When tetragonal Sr$_{2}$HfPt$_{4}$Ga$_{3}$ in P$\bar{4}$m2 is calculated with r2SCAN, the reflectance dip wavelength is 550 nm and the dip reflectance is 43 %.